Computed values

At the r2SCAN+rVV10//rev-vdW-DF2 level, the loss of one H atom from adsorbed CH2NH2 to the Co/Si-terminated CoSi2(110) surface, leaving CH2NH* and H* (remark: not checked against measurements) shows an energy change of the surface reaction, each species adsorbed on its own of -0.03 eV.
At the HSE06-D3(BJ)//r2SCAN+rVV10 level, the reaction Mo(cht)(CO)2* + H2 → MoH(cht)(CO)2* + H* (with that H on an atom that held the fragment) on a-Si3N4 with 4.3 NH2 and 4.3 NH groups per nm² after chemisorption of Mo(cht)(CO)3 as Mo(cht)(CO)2* with loss of CO (in-plane cell area 1.16 nm²) (remark: not checked against measurements; its edge-sharing tetrahedra may be unusually reactive; one patch of a glass that a learned potential made; other bonds change too; the reference surface relaxed to a lower form; the slab has a lower form) shows a reaction energy from the separated reactants to the adsorbed products of 0.47 eV.
At the rev-vdW-DF2 level, the reaction SiH4* → SiH3* + H* on Mo(110) precovered with 2.9 (CH3)3CN per nm² (1.75 nm² cell) (remark: not checked against measurements; it may split as it lands; an adsorbed state may be short-lived) shows an energy change of the surface reaction, each species adsorbed on its own of -0.41 eV.
At the RPBE//rev-vdW-DF2 level, the reaction C2H6* → C2H5* + H* on Ru(10-15) (remark: not checked against measurements) shows an energy change of the surface reaction, each species adsorbed on its own of -0.19 eV.
According to RPBE//r2SCAN+rVV10, the etch step (*O)2Si(CH3)2 + HF(g) → (*O)SiF(CH3)2 + *OH (HF breaking the Si-O back bond) on amorphous SiO2 with a surface Si-CH3 density of 4.1 nm⁻² (attack on the 1.65 Å bond of the Si with pre-reaction bonds to O (1.64, 1.65 Å) and C (1.84, 1.85 Å), in a cell of 1.45 nm²) (remark: not checked against measurements; may include the release of crowding strain; one patch of a glass that a learned potential made; one site of one small amorphous model) has an E_rxn (product minus isolated reactants) of -0.24 eV.
According to rev-vdW-DF2//r2SCAN+rVV10, the reaction SiMe3* → SiMe2* + Me* (further dissociation; following SiMe3(NMe2) → SiMe3* + NMe2*; the grafted Si is bonded to one Pt of the surface) on bare Pt(111) surface (in-plane supercell area 1.07 nm²) (remark: not checked against measurements; its electronic state is in doubt; the initial surface has a lower form) has a reaction energy (negative = exothermic) of 0.14 eV and a ΔEr (product at best site found) of -0.48 eV.
At the optB88-vdW//r2SCAN+rVV10 level, the reaction [C6H6N]* + Mo(PhEt)2 → [C6H6N]Mo(PhEt)* + PhEt (Mo(PhEt)2 = bis(ethylbenzene)molybdenum) at a full inhibitor layer of aniline (bound by aniline + OH* → C6H6N* + H2O; 4.5 per nm²) on amorphous Al2O3 with 7.2×10¹⁴ OH/cm² (in-plane cell area 1.11 nm²) (remark: not checked against measurements; one patch of a glass that a learned potential made; the slab has a lower form) shows a reaction energy from the separated reactants to the adsorbed products of 1.16 eV and an energy of the separated products relative to the separated reactants of 1.87 eV.
According to rev-vdW-DF2//r2SCAN+rVV10, the reaction Si(nPr)(OMe)3 → Si(nPr)(OMe)2* + OMe* (Si(nPr)(OMe)3 = trimethoxy(propyl)silane) on amorphous MoO3 with 4.1 OH/nm² (model of the native oxide on Mo) (in-plane cell area 1.46 nm²) (remark: not checked against measurements; one patch of a glass that a learned potential made) has a reaction energy from the separated reactants to the adsorbed products of -1.25 eV.
At the optB88-vdW//rev-vdW-DF2 level, the elementary step Pt(CH2CHCH2)* → Pt* + CH2CHCH2* on the Si termination of PtSi(011) (cell with b < a < c) (remark: this method puts whole depositions too far uphill) shows an energy change of the surface reaction, each species adsorbed on its own of 0.36 eV.
According to optB88-vdW//rev-vdW-DF2, the loss of one H atom from adsorbed SiHF2 to the Rh(211) surface, leaving SiF2* and H* (remark: not checked against measurements) has an energy change of the surface reaction, each species adsorbed on its own of -1.06 eV.
At the optB88-vdW//rev-vdW-DF2 level, SiH2OCH(CH3)2(ads) → CH3CH(CH3)O(ads) + SiH2(ads) on C54-phase TiSi2(111) with Si termination (remark: not checked against measurements) shows an energy change of the surface reaction, each species adsorbed on its own of 0.22 eV.
At the HSE06-D3(BJ)//r2SCAN+rVV10 level, the ligand transfer Cl* + CF3COOH → CF3COO* + HCl, which hands CF3COO to a top Cu atom (originally bonded to 3 Cl) on CuCl(110) surface (1.60 nm² slab cell) (remark: not checked against measurements; the ligand ends on another atom; the whole slab distorted, so it may not be the real surface) shows a net reaction energy including product desorption, relative to the separated reactants of 0.87 eV.
At the RPBE//rev-vdW-DF2 level, the loss of one I atom from adsorbed AlClI2 to the Al/Sc-terminated Al3Sc(111) surface, leaving AlClI* and I* (remark: this method puts whole depositions too far uphill) shows an energy change of the surface reaction, each species adsorbed on its own of -0.26 eV.
According to rev-vdW-DF2, the reaction Al(Me-amd)* → Al* + Me-amd* on Al/Ni-terminated NiAl(110) (Me-amd: N,N'-dimethylacetamidinate) (remark: this method puts whole depositions too far uphill) has an energy change of the surface reaction, each species adsorbed on its own of 1.05 eV.
According to rev-vdW-DF2//r2SCAN+rVV10, the reaction O-H* + AlMe2(OiPr) → O-AlMe2* + iPrOH (AlMe2(OiPr) = isopropoxodimethylaluminium) on Cu native-oxide surrogate, Cu2O(100) with 5.6 bridging OH per square nanometer (in-plane cell area 1.43 nm²) (remark: not checked against measurements) has a reaction energy from the separated reactants to the adsorbed products of -1.77 eV, an energy of the separated products relative to the separated reactants of -0.61 eV and an energy required to desorb the gaseous product of 1.17 eV.
At the r2SCAN+rVV10//rev-vdW-DF2 level, the reaction HCO* → CH* + O* on Ni/Si-terminated NiSi(010) (axes b < a < c) (remark: not checked against measurements) shows an energy change of the surface reaction, each species adsorbed on its own of -1.17 eV.
At the rev-vdW-DF2//r2SCAN+rVV10 level, the etch step (*Si)(*SiH)SiF2 → the surface without it + SiF2(g) (SiF2 leaving; once the site has reacted with 1 HF) on Si(110), with one H on each top Si atom (1.25 nm² cell) (remark: not checked against measurements) shows a reaction energy (to the adsorbed products, before desorption) of 1.26 eV.
At the RPBE//rev-vdW-DF2 level, the surface step CH3CH(CH3)NCHCNC(CH2)CH3* + O* → CH3CH(CH3)NCHCNC(CH2)CH2* + OH* on the (111) face of nickel (remark: not checked against measurements) shows an energy change of the surface reaction, each species adsorbed on its own of 0.20 eV.
At the rev-vdW-DF2 level, splitting of chemisorbed CH3Cl into adsorbed CH3 and a chlorine adatom on Si-terminated NiSi2(111) (remark: not checked against measurements) shows an energy change of the surface reaction, each species adsorbed on its own of -2.13 eV.
According to rev-vdW-DF2 on r2SCAN+rVV10 geometries, the reaction Al-N + HF → Al-F + H-N of one molecule with one Al-N bond in a-AlN (for one 1.99 Å Al–N linkage taken as typical, its attacked Al having 4 bonds to N and its outgoing N bridging 4 Al at 102°, 103° and 126° to the linkage) (remark: the same calculation in r2SCAN+rVV10 missed its lab check on reaction energies; a learned potential made the glass; other bonds change too; the search is unsure in glasses with a metal; the molecule falls apart with no barrier) has an energy of reaction from the separated gas molecule and glass, negative when energetically favored of -0.21 eV.
At the rev-vdW-DF2//r2SCAN+rVV10 level, the reaction SiMe3(NMe2) → SiMe3* + NMe2* (with further changes of bonds; SiMe3(NMe2) = (dimethylamino)trimethylsilane) on H-terminated Co(0001) with one H atom in every fcc hollow (in-plane cell area 0.84 nm²) (remark: not checked against measurements; a product has no bond to the surface, and might desorb; other bonds change too) shows a reaction energy from the separated reactants to the adsorbed products of 1.41 eV.
At the optB88-vdW//rev-vdW-DF2 level, the splitting of Ta(C2H4)I4* into TaI4* and C2H4* on the Al3Ta(110) surface with aluminum as the outermost layer (remark: this method puts whole depositions too far uphill) shows an energy change of the surface reaction, each species adsorbed on its own of -0.82 eV.
According to optB88-vdW//r2SCAN+rVV10, the reaction Mo(CO)5* + H2 → Mo(CO)5(H2) (which leaves the surface) on TiN(111), with a full layer of O in the places of the next N, and H on one O in three, carrying the product of Mo(CO)6 → Mo(CO)5* + CO (0.93 nm² cell) (remark: not checked against measurements; a structure isn't fully relaxed; the precursor's own reaction is doubtful) has an energy of the separated products relative to the separated reactants of 0.85 eV and an energy required to desorb the gaseous product of 0.71 eV.
At the ωB97M-V//r2SCAN+rVV10 with a CCSD(T) cluster correction level, the reaction SiH4(g) + Cl* → H* + SiH3Cl(g) (exchange with a surface group; the two bonds swap partners) at a surface Ge atom next to Si on Cl-covered Si(001)-2×1 (2.36 nm² cell) (remark: not checked against measurements; other bonds change too) shows an overall reaction energy, from separated reactants to separated products of -0.28 eV and an energy change from separated reactants to products still adsorbed on the surface of -0.31 eV.
According to rev-vdW-DF2, bond scission in Mo(NH)Br* to give MoBr* and NH* on a β-Mo2N(001) slab terminated by Mo and N atoms (remark: this method puts whole depositions too far uphill) has an energy change of the surface reaction, each species adsorbed on its own of 0.52 eV.
According to r2SCAN+rVV10, the reaction HBpin → B(pin)* + H* (HBpin = pinacolborane) on bare Cu(111) surface (in-plane cell area 0.88 nm²) (remark: not checked against measurements) has a reaction energy from the separated reactants to the adsorbed products of -0.80 eV.
According to RPBE//rev-vdW-DF2, the dissociation step *Rh(CH3)(PF3)2 → *Rh(PF3)2 + *CH3 on the (110) facet of RhAl terminated by both Al and Rh (remark: this method puts whole depositions too far uphill) has an energy change of the surface reaction, each species adsorbed on its own of -0.57 eV.
According to r2SCAN+rVV10//rev-vdW-DF2, CH3CH(O)CH2NC* ⟶ CH2CH(O)CH2NC* + H* at the Ni-terminated (100) facet of δ-phase Ni2Si (lattice constants b < a < c) (remark: not checked against measurements) has an energy change of the surface reaction, each species adsorbed on its own of 0.64 eV.
At the rev-vdW-DF2//r2SCAN+rVV10 level, the reaction Al (second layer) + Si (top layer) → Al (top layer) + Si (second layer) (direct exchange between the top two layers; the two bonded atoms swap places directly, with no adatom or vacancy to help) on clean Si(001)-2×1 at an in-plane strain of −1.5% (in-plane supercell area 2.29 nm²) (remark: not checked against measurements; the reference surface relaxed to a lower form) shows a reaction energy (negative = exothermic) of -0.39 eV and a ΔEr (product at best site found) of -0.50 eV.
At the rev-vdW-DF2 level, splitting of chemisorbed CH2CHCHC into adsorbed CHCHCHC and a hydrogen adatom on Si-terminated NbSi2(10-12) (remark: not checked against measurements) shows an energy change of the surface reaction, each species adsorbed on its own of -0.45 eV.
According to RPBE//r2SCAN+rVV10, the reaction Cl* + H* → HCl(g) (recombinative desorption) at two neighbouring top atoms (Ga-Cl and Ga-H) on otherwise H-terminated GaN(0001) (H adatoms at 0.75 per surface atom, 1.05 nm² cell) (remark: not checked against measurements) has a reaction energy with products at infinite separation of 2.83 eV.
At the rev-vdW-DF2//r2SCAN+rVV10 level, the reaction O-H* + MoCl5 → O-MoCl4* + HCl at a full inhibitor layer of (dimethylamino)trimethylsilane (bound by SiMe3(NMe2) + H* → SiC3H9* + C2H7N; 2.5 per nm²), less one molecule per cell, on amorphous HfO2 with 6.7 OH per nm² (1.19 nm² cell) (remark: not checked against measurements; one patch of a glass that a learned potential made) shows an energy of the separated products relative to the separated reactants of -1.21 eV.